Calculated properties

| Compound | Theory | Shortest Cd-O distance (centre to ligand) [Å] | Longest Cd-O distance (centre to ligand) [Å] | Intrinsic atomic orbital charge on the central Cd [e] | Bader charge on the central Cd [e] | Distance between the two central atoms [Å] |
|---|---|---|---|---|---|---|
| gaseous [Cd(OtBu)2]2 | PBE0-D3(BJ) | 2.000 | 2.210 | 1.43 | 1.23 | 3.306 |